Calculated properties

[HSE06] TiNb₂Cu₁₂ [I4/m, #87] (remark: doubtful: it includes the strain energy of another functional's geometry): ΔE_mix vs. I4/m NbCu₄ and I4/m TiCu₄ = 4.826 meV atom⁻¹